| Crystal | Symmetry | Functional | Result |
|---|---|---|---|
| Heusler SnFeCo<sub>2</sub> | Fm-3m, #225 | r²SCAN | variation of reflectance R with polarisation at 633 nm 0 points; imaginary part of the interband dielectric function averaged over 800–2500 nm 6.6; average C<sub>abs</sub>/V of a small sphere in water (λ = 700–1350 nm) 6.52 μm² per μm³; average C<sub>abs</sub>/V of a small sphere in water (λ = 400–700 nm) 17.6 μm² per μm³ |
| Ba<sub>4</sub>KO<sub>5</sub> | Immm, #71 | r2SCAN+rVV10 | variation of reflectance R with polarisation at 633 nm 60 points |
| TiHf<sub>3</sub>N<sub>4</sub> | R-3m, #166 | r²SCAN | variation of reflectance R with polarisation at 633 nm 1 points; imaginary part of the interband dielectric function averaged over 800–2500 nm 19.8; average C<sub>abs</sub>/V of a small sphere in water (λ = 700–1350 nm) 0.94 μm² per μm³; average C<sub>abs</sub>/V of a small sphere in water (λ = 400–700 nm) 61.4 μm² per μm³ |
| SnBa<sub>4</sub>Sb | I4<sub>1</sub>/amd, #141 | r²SCAN | variation of reflectance R with polarisation at 633 nm 1 points; a* minus b* in the CIE L*a*b* colour space 8.1 |